Calculated properties

## monoclinic Pb6LaO7Cl in No. 12
r2SCAN+rVV10 results
out-of-plane distance between a layer's outermost nuclei: 7.49 angstrom
interlayer d-spacing of the bulk: 8.25 angstrom
minimum interatomic separation between neighbouring layers: 3.83 angstrom